fcc Ru by GGA-PBEsol → VRH Poisson's ratio 0.248, longitudinal sound speed in the polycrystalline material 7.043 km/s, vt (polycrystal) 4.074 km/s, Debye temperature derived from elastic moduli 567.3 K [lab value: Ru (P63/mmc): longitudinal speed of sound 6530 m/s, Debye temperature 600 K (0 K); Ru (hcp, P63/mmc): Poisson's ratio 0.25 (298 K, annealed), transverse speed of sound 3740 m/s, or 3.74 km/s]
ordered AlP₀.₅As₀.₅ (space group R3m) by GGA-PBEsol → stiffness matrix element C13 42.19 GPa, stiffness matrix element C33 153.4 GPa, stiffness matrix element C44 37.42 GPa, VRH Poisson's ratio 0.273, empirical Vickers hardness estimate 6.414 GPa, longitudinal sound speed in the polycrystalline material 6.659 km/s